Compound & Case & Functional & Remark & ¹⁷O QCC (C_Q) [MHz] & Quadrupolar asymmetry parameter η$_Q$ \\
\hline
amorphous phase of In-Ga-Zn-O with 2:1:3 cation stoichiometry & O atom (of a hydroxyl; neighbours Ga at 2.02 Å (which has 6 O), Zn at 2.08 Å (4 O); H at 0.987 Å; 0.99 Å from the defect) at interstitial H (charge +1; as a hydroxyl; nearest metals Zn at 2.3 Å, Ga at 2.5 Å, Ga at 2.6 Å, In at 2.6 Å and In at 2.9 Å) & LAK on r2SCAN geometries & such values missed their lab check; a learned potential made the glass & -5.22 & 0.48 \\